[r2SCAN+rVV10] Si(111), with one H on each top Si atom, etch step (*Si)GeH2(OH) + HF(g) + H2O(g) → *SiH + GeH2F(OH)(g) + H2O(g) (HF breaking the last Ge-Si back bond, with H2O as the proton's relay), 1.15 nm² cell (remark: the reference surface relaxed to a lower form): new Si-H bond length in the product = 1.50 Å